Within PBE0-D3(BJ)//ωB97X-D3(BJ), the gas-phase ion-pair formation e⁻ + MoCp2F2 → MoCpF2⁺ + Cp⁻ + e⁻ (remark: not checked against measurements; a ground state's spin is unsure) is found to have a minimum energy thermochemically required for the reaction at 0 K of 7.70 eV.